First-principles data

quartz (silicon dioxide) (P3<sub>2</sub>21), complex formed by a hydrogen interstitial defect and a hydrogen interstitial defect | r²SCAN (remark: the host may rearrange around H_i–H_i(-2)) | E<sub>b</sub> for (H<sub>i</sub>–H<sub>i</sub>)[2−] formed from H<sub>i</sub>[−] + H<sub>i</sub>[−] (positive = bound) -0.60 eV
PbOsO3 (Fd-3m), dilute Al solute | r²SCAN (remark: it replaces Os; with a chemical potential of 0.0 eV for the replaced atom) | solution energy relative to the elemental solute -5.81 eV
(Ga<sub>x</sub>Y<sub>1−x</sub>)<sub>2</sub>O<sub>3</sub> (x = 0.875) (C2/m), randomly substituted solid solution | HSE06 | theoretical bandgap 4.09 eV
BaMg<sub>2</sub>P<sub>2</sub>(0001) surface (P-3m1), Mg-terminated, with P beneath, from the bulk band edges | r²SCAN+rVV10 | electron affinity χ 2.67 eV